{"formula": "AmP", "sg": "Fm-3m", "case": "(110) surface, 11.9 Å film", "xc": "PBEsol+D4", "density of electronic states g(E) within roughly 0.2 eV on either side of the Fermi level [states/eV per atom]": 1.389, "spin polarization near the Fermi level [%]": 98.12, "largest single-site spin moment (m_max) [Bohr magnetons]": 5.931}
{"formula": "Ti₄C₂SbP", "sg": "P6̄m2, #187", "xc": "DFT-PBEsol", "density of electronic states g(E) within roughly 0.2 eV on either side of the Fermi level [states/eV per atom]": 0.487, "Hill-averaged shear modulus GH [GPa]": 98.64, "Young's modulus E in the Hill approximation [GPa]": 248.1, "elastic modulus C11 [GPa]": 272.3, "elastic modulus C12 [GPa]": 124.1, "elastic modulus C13 [GPa]": 107.4}
{"formula": "(110)-oriented intermetallic MgY₂Au surface", "sg": "P4/mmm, #123", "case": "d_slab = 10.4 Å", "xc": "DFT-PBEsol", "density of electronic states g(E) within roughly 0.2 eV on either side of the Fermi level [states/eV per atom]": 0.919}
{"formula": "intermetallic RhPt₅Pd₄", "sg": "P4/mmm, #123", "xc": "DFT-PBEsol", "density of electronic states g(E) within roughly 0.2 eV on either side of the Fermi level [states/eV per atom]": 1.814, "Hill-averaged shear modulus GH [GPa]": 75.87, "Young's modulus E in the Hill approximation [GPa]": 207.1, "elastic modulus C11 [GPa]": 381.1, "elastic modulus C12 [GPa]": 173.2, "elastic modulus C13 [GPa]": 217.7}
{"formula": "(010)-oriented Ba₂N₂At surface", "sg": "C2/c, #15", "case": "d_slab = 6.6 Å", "xc": "rev-vdW-DF2", "density of electronic states g(E) within roughly 0.2 eV on either side of the Fermi level [states/eV per atom]": 0.341}
{"formula": "ruthenium sulfide RuS", "sg": "P4/nmm, #129", "case": "isolated sheet, N = 2 layers", "xc": "rVV10", "density of electronic states g(E) within roughly 0.2 eV on either side of the Fermi level [states/eV per atom]": 0.325}
{"formula": "rock salt InAs", "sg": "Fm3̄m, #225", "xc": "rMGGAC", "density of electronic states g(E) within roughly 0.2 eV on either side of the Fermi level [states/eV per atom]": 0.493, "mean magnitude of the group velocity on the Fermi surface [10⁵ m/s]": 6.884}
{"formula": "intermetallic Pt₅Sn", "sg": "Cmmm, #65", "xc": "TM", "density of electronic states g(E) within roughly 0.2 eV on either side of the Fermi level [states/eV per atom]": 0.876}
{"formula": "intermetallic Fe₅Co₃Pd₂", "sg": "P4/mmm, #123", "xc": "DFT-PBEsol", "density of electronic states g(E) within roughly 0.2 eV on either side of the Fermi level [states/eV per atom]": 0.840, "spin polarization near the Fermi level [%]": -66.41, "largest single-site spin moment (m_max) [Bohr magnetons]": 3.043}
{"formula": "ScHf2Zn9", "case": "(100) film, about 8 Å thick (on the ordered crystal's own axes), with Ga for the outermost Zn", "xc": "DFT-r2SCAN", "density of electronic states g(E) within roughly 0.2 eV on either side of the Fermi level [states/eV per atom]": 0.721}
{"formula": "intermetallic V₅Cu", "sg": "Cmmm, #65", "xc": "r2SCAN+rVV10", "density of electronic states g(E) within roughly 0.2 eV on either side of the Fermi level [states/eV per atom]": 1.123}
{"formula": "intermetallic CaZn₂Al₂", "case": "(100)-oriented film, t ≈ 8 Å, outermost Al atoms replaced with Si", "xc": "DFT-r2SCAN", "remark": "doubtful", "density of electronic states g(E) within roughly 0.2 eV on either side of the Fermi level [states/eV per atom]": 0.314}